{"formula": "In3ZnPt4Mg4", "sg": "P-43m, cubic", "xc": "HSE06", "remark": "doubtful", "E_mix (ref. MgPtIn and MgPtZn, both F-43m) [meV atom⁻¹]": 11.22}